beta-Ga2O3, nearest-neighbor Sn_{Ga}–In_{Ga} pair, charge state +1, at the Ga site coordinated by 6 O at 1.94–2.07 Å by DFT (r2SCAN) (remark: such values missed their lab check, which had only other elements) -> initial-state Ga 2p core-level shift ΔEB with respect to the perfect crystal for the atom at 2.7 Å from the defect centre 0.43 eV, initial-state Ga 2p core-level shift ΔEB with respect to the perfect crystal for the atom at 2.8 Å from the defect centre 0.46 eV, initial-state Ga 2p BE shift vs. pristine bulk (one atom at 4.1 Å from the defect center, lower-valued of 2 distinct environments there) 0.24 eV, initial-state Ga 2p core-level shift (CLS, binding-energy scale) from pristine bulk for one atom in the shell 4.1 Å from the defect center, higher in value of the shell's 2 site classes 0.44 eV
wurtzite GaN, nearest-neighbor N_{i}–Al_{Ga} pair, q = +3 by DFT (r2SCAN) (remark: such values missed their lab check, which had only other elements) -> average change in gallium 2p binding energy from its perfect-crystal value for 3 atoms 3.2 Å from the defect center (initial-state approximation) 0.97 eV, average change in gallium 2p binding energy from its perfect-crystal value for 3 atoms 3.4 Å from the defect center (initial-state approximation) 1.14 eV, average change in gallium 2p binding energy from its perfect-crystal value for 3 atoms 3.5 Å from the defect center (initial-state approximation) 1.98 eV